Computed values

formula; symmetry; case; functional; remark; conduction band minimum below the vacuum level [eV]
(010)-oriented SeTe surface; P2_12_12_1, orthorhombic; slab thickness = 6.6 Å; HSEsol; doubtful: this k-mesh is coarse for a metal; 4.06
(101)-oriented FPRaZn surface; P4/nmm, tetragonal; slab thickness = 7.6 Å; SOGGA; -; 2.91
zinc hafnium nitride (ZnHfN2); I-42d, tetragonal; (110) slab, slab thickness = 6.6 Å; hybrid DFT (HSE06); -; 2.35
MgCd2STe2; Imm2; (010) surface, 6.6 Å film; hybrid DFT (HSE06); -; 3.52
digallium trisulfide; -; two-dimensional crystal; DFT-PBEsol; -; 4.67
(010)-oriented osmium ditelluride surface; Pnnm, orthorhombic; slab thickness = 12.8 Å; r²SCAN+rVV10; -; 4.86
Li2CaAg2As2; R-3m; (10-11) surface, 11.2 Å film; DFT (LDA); -; 3.76
SSb2Te2; P2/m, monoclinic; two-dimensional crystal, N = 3 layers; r²SCAN+D3(BJ); -; 4.70